According to PBE0, As1 Cu1 Pb1 S3 (Pmn2_1) has a high-frequency dielectric constant ε_∞ of 7.14.

According to PBE0, zinc-blende CuCl (F-43m) has a lattice parameter a of 5.441 Å. When it is measured, a = 5.41 Å (zincblende (B3), 298 K).

According to vdW-DF2, Al1 Au2 Hf1 (Fm-3m) has a lattice parameter a of 6.789 Å. Experimentally, it has a = 6.55 Å (Cu2AlMn type, from two-phase alloy of this nominal composition, X-ray powder diffraction).

According to PBE+D3, Ge2 Na2 S6 Zn1 (Cc) has a calculated minimum vertical gap between the valence and conduction bands of 2.24 eV. In the lab, Ge2 Na2 S6 Zn1 (Cc) shows a band gap of 3.25 eV.